formula  space group  case  functional  remark  result
Zr<sub>2</sub>Ge  -  (100)-oriented film, thickness ≈ 8 Å, Sn substituted for the outermost Ge  HSE  -  calculated band gap 0.0 eV
trigonal Y<sub>2</sub>CN<sub>2</sub>O<sub>2</sub>(11-20) surface  P-3m1  t<sub>film</sub> = 3.7 Å  HSE  -  calculated smallest direct gap 4.602 eV
Zr<sub>2</sub>TiS<sub>3</sub>Se<sub>3</sub>  -  Ta<sub>Zr</sub> (next to 3 S and 3 Se) in a sheet, site fraction 1/6  GGA-PBEsol  -  substitution energy 1.5 eV
zinc-blende InAs  -  Nb<sub>In</sub>, with 6.25% niobium  GGA-PBEsol  -  calculated gap between filled and empty levels 0.000 eV
Zn3RuOs2F18  P3  -  SOGGA  -  net magnetic moment 0.2 μB/atom
BaAgSF  P4/nmm  (100) surface, 16.8 Å film  HSE  -  mean distance to the nearest neighbour 2.589 Å; distance between the film's outermost nuclei 15.17 Å; shortest distance between two atoms 2.440 Å
orthorhombic Sr<sub>4</sub>RuGaO<sub>8</sub>  Cmmm  -  r2SCAN+D3(BJ)-ATM  not the ground state  largest spin moment on one atom 1.712 μB
Ge4C  C2/m  (110) surface, 14.4 Å film  HSE  -  calculated smallest direct gap 0.514 eV